Computed values

Q: What does PET-OMat-S (machine-learned potential) give for Co3PdNi4 [#25]?
A: The K0 is 175 GPa.